DFT results

Crystal, Space group, Case, Functional, Remark, Electron effective mass m* [mₑ]
PbHgS2, P3m1, at 2 GPa, GLLB-SC, -, 0.26
hafnon (HfSiO4), -, +1.5% uniaxial strain along [110], PBEsol, doubtful, 1.53